DFT results

| Formula | Space group | Case | expt. | Functional | Remark | Result |
|---|---|---|---|---|---|---|
| Pb2SSe | No. 160 | - | - | LDA | - | lattice parameter a 4.208 angstrom; c lattice constant 20.61 angstrom; density 8.283 g/cm³; avg. NN distance r_NN 2.953 angstrom; minimum atomic pair distance r_min 2.929 angstrom |
| aluminium nitride (AlN) | - | (10-10) face, t_film = 13.5 Å | AlN (P63mc): ionisation energy = 9.5 eV (air-exposed epitaxial film, unchanged after sputter and anneal, synchrotron ARUPS) | HSE06@PBE | - | ionization potential 6.55 eV |
| CdZn2S3 | I-4m2 | (100) surface, 7.9 Å film | - | HSE06@PBE | - | calculated minimum direct band gap 2.966 eV |
| ScBi2SbTe6 | - | Cd substituting for Bi (site 2 of 2) in a sheet, 1 in 4 | - | WC | doubtful: it includes the strain energy of another functional's geometry | ΔE_sub 0.43 eV |
| TiZrN2 | No. 166 | (11-20) face, t_film = 9.3 Å | - | vdW-DF-cx | doubtful | density of states within about 0.2 eV of the Fermi energy 0.385 states/eV per atom |
| L12 Pd3Ti | - | (1 1 1) face, t_film = 8.9 Å | - | MEAM (force field) | - | γ_surf 2.03 J m⁻² |
| Nb5Se4 | I4/m | neutral Nb vacancy (12-fold site), 27-atom cell | - | GFN1-xTB (tight binding) | - | density of states within about 0.4 eV of the Fermi energy 1.593 states/eV per atom |
| aluminum(III) oxide (Al2O3) | No. 58 | (0 1 0) face, t_film = 14.6 Å | bulk Al2O3 (α, R-3c): band gap = 8.8 eV (300 K) | PBE | - | calculated minimum direct band gap 3.212 eV |